Simulation summary

Q: What does RPBE on r2SCAN geometries give for interstitial Hf in amorphous TiN (relaxed from the largest voids, mean over sites) (remark: not checked against measurements; a learned potential made the glass; an estimate, as the glass settled further at some sites)?
A: The E_sol (ref. bulk Hf) is -0.50 eV.

Q: What does RPBE on r2SCAN geometries give for Ga on Ni's site in Ni2Al3 (P-3m1) (remark: not checked against measurements)?
A: The dissolution energy of Ga with elemental bulk Ga and Ni as reference states is 1.57 eV.

Q: What does r2SCAN on rescaled RPBE geometries give for an interstitial phosphorus atom in Co (Fm-3m) (ferromagnetic, most stable site, P taken from P2 gas) (remark: not checked against measurements; this functional tends to overestimate metals' moments)?
A: The energy of solution ΔE_sol (ZPE not included) is 1.73 eV and the energy of solution E_sol corrected for zero-point vibrations using RPBE frequencies is 1.79 eV.

Task: estimate the RPBE on r2SCAN geometries result for interstitial W in amorphous Ta39Al14N47 (relaxed from the largest voids, mean over sites) (remark: not checked against measurements; a learned potential made the glass).
Answer: E_sol (ref. bulk W) 2.33 eV

Task: estimate the PBEsol on r2SCAN geometries result for a ruthenium-for-aluminum substitution in Mo3Al (Pm-3n) (remark: not checked against measurements).
Answer: dissolution energy of Ru with elemental bulk Ru and Al as reference states 1.61 eV

Q: What does PBEsol on r2SCAN geometries give for an interstitial Ga impurity in hydrogenated silicon carbonitride dielectric (amorphous SiCN:H, [H] = 21 at.%) (charge +3, Fermi level at mid-gap, mean over cells' lowest sites) (remark: not checked against measurements; the glass is a bond-switching model; the guest binds to a flaw of the glass in some cells; the glass settled further in some cells)?
A: The E_sol (ref. bulk Ga) is 3.38 eV and the insertion energy relative to an isolated Ga atom is 0.32 eV.

Q: What does PBEsol on r2SCAN geometries give for Ir on Ti's site in Ti2N (P42/mnm) (remark: not checked against measurements)?
A: The dissolution energy of Ir with elemental bulk Ir and Ti as reference states is 2.30 eV.

Q: What does DD-PBE0 on r2SCAN geometries give for interstitial Ru in amorphous La2Hf2O7 (charge -1, Fermi level at mid-gap, mean over cells' lowest sites) (remark: not checked against measurements; a learned potential made the glass)?
A: The insertion energy relative to an isolated Ru atom is -1.15 eV.

Q: What does PBEsol on rescaled r2SCAN geometries give for an interstitial oxygen atom in ZrB2 (P6/mmm) (most stable site, O taken from O2 gas) (remark: not checked against measurements)?
A: The energy of solution ΔE_sol (ZPE not included) is 1.36 eV and the E_sol incl. r2SCAN ZPE is 1.44 eV.

Q: What does optB86b-vdW on r2SCAN geometries give for a niobium-for-silicon substitution in MoSi2 (I4/mmm) (rich limits set by the pure elements or spontaneous vacancies, ignoring other compounds) (remark: not checked against measurements; may not be converged with the cell's size)?
A: The Nb impurity formation energy in the Mo-rich limit, referenced to bulk Nb is 1.69 eV and the Nb impurity formation energy in the Si-rich limit, referenced to bulk Nb is 2.38 eV.

Q: What does r2SCAN on r2SCAN+rVV10 geometries give for one N2 molecule in MgAl2O4 in non-crystalline form (at one cell's lowest site, centred 2.28 Å from the nearest atom of the undisturbed glass, closest contact N to Mg 2.10 Å) (remark: not checked against measurements; a learned potential made the glass; bonds of the glass change)?
A: The binding energy of the dissolved species in the host (free gas as zero, negative if bound) is 0.98 eV.

Q: What does r²SCAN give for interstitial Ru in amorphous TeO2 (charge +2, Fermi level at mid-gap, mean over cells' lowest sites) (remark: not checked against measurements; a learned potential made the glass)?
A: The E_sol (ref. bulk Ru) is 1.45 eV and the insertion energy relative to an isolated Ru atom is -4.82 eV.

Q: What does r²SCAN give for a manganese-for-silicon substitution in Pd2Si (P-62m) (the lowest of the inequivalent sites) (remark: not checked against measurements)?
A: The dissolution energy of Mn with elemental bulk Mn and Si as reference states is 0.85 eV.

Task: estimate the r2SCAN on r2SCAN+rVV10 geometries result for one Cl2 molecule in amorphous SiO2 of ordinary density, built by bond switching (at one cell's lowest site, centred 3.1 Å from the nearest atom of the undisturbed glass, closest contact Cl to O 3.15 Å) (remark: not checked against measurements; the glass is a bond-switching model).
Answer: binding energy of the dissolved species in the host (free gas as zero, negative if bound) -0.08 eV

Q: What does r²SCAN give for an antimony-for-nitrogen substitution in Nb2N (P-31m) (the lowest of the inequivalent sites, rich limits set by the pure elements or spontaneous vacancies, ignoring other compounds) (remark: not checked against measurements)?
A: The Sb impurity formation energy in the Nb-rich limit, referenced to bulk Sb is 5.54 eV and the Sb impurity formation energy in the N-rich limit, referenced to bulk Sb is 8.70 eV.

Task: estimate the PBEsol on r2SCAN geometries result for Mn on Al's site in Ru2Al3 (I4/mmm) (the lowest of the inequivalent sites, rich limits set by the pure elements or spontaneous vacancies, ignoring other compounds) (remark: not checked against measurements).
Answer: Mn impurity formation energy in the Ru-rich limit, referenced to bulk Mn 0.19 eV and Mn impurity formation energy in the Al-rich limit, referenced to bulk Mn 1.30 eV

Task: estimate the DD-PBE0 on r2SCAN geometries result for an interstitial Fe impurity in carbon-doped silicon oxide (SiCOH) with 2 CH3 per 3 Si (charge -1, Fermi level at mid-gap, mean over cells' lowest sites) (remark: not checked against measurements; the glass is a bond-switching model).
Answer: insertion energy relative to an isolated Fe atom 2.68 eV

Task: estimate the optB86b-vdW on r2SCAN geometries result for a niobium-for-aluminum substitution in PtAl2 (Fm-3m) (remark: not checked against measurements).
Answer: dissolution energy of Nb with elemental bulk Nb and Al as reference states 1.54 eV

Q: What does RPBE on r2SCAN geometries give for a nickel-for-aluminum substitution in V2AlC (P63/mmc) (remark: not checked against measurements)?
A: The dissolution energy of Ni with elemental bulk Ni and Al as reference states is 0.65 eV.

Task: estimate the PBEsol on r2SCAN geometries result for a zirconium-for-silicon substitution in NbSi2 (P6222) (remark: not checked against measurements).
Answer: dissolution energy of Zr with elemental bulk Zr and Si as reference states 2.05 eV

Task: estimate the PBEsol on r2SCAN geometries result for Y on Rh's site in RhAl (Pm-3m) (remark: not checked against measurements; may not be converged with the cell's size).
Answer: dissolution energy of Y with elemental bulk Y and Rh as reference states 3.85 eV

Q: What does PBEsol on r2SCAN geometries give for an extra Ag atom in amorphous SiOCN with 11% H (charge 0, mean over cells' lowest sites) (remark: not checked against measurements; the glass is a bond-switching model)?
A: The E_sol (ref. bulk Ag) is 2.44 eV and the insertion energy relative to an isolated Ag atom is -0.65 eV.

Q: What does r2SCAN+rVV10 on r2SCAN geometries give for an extra Ti atom in amorphous LaAlO3 (charge +2, Fermi level at mid-gap, mean over cells' lowest sites) (remark: not checked against measurements; a learned potential made the glass)?
A: The E_sol (ref. bulk Ti) is -2.07 eV and the insertion energy relative to an isolated Ti atom is -6.94 eV.

Q: What does r²SCAN give for a platinum-for-nitrogen substitution in TaN (P-6m2) (remark: not checked against measurements)?
A: The Pt impurity formation energy, referenced to bulk Pt and N2 is 10.27 eV.